DFT results

O_i near the a-HfO2/a-SiO2 interface, 2.2 Å into the amorphous SiO2 from interface 2, bonded to 1 O + 1 Si at charge 0, bonded to 1 Hf + 1 Si at charge -2 by HSE (remark: one site in one model; a metastable level; includes a wider rearrangement of the stack; the defect moves or rebonds away from this site; not converged with the cell's size; this method missed its lab check; includes rebonding) → mass-weighted distortion ΔQ (0/-1) 26.3 amu^½ Å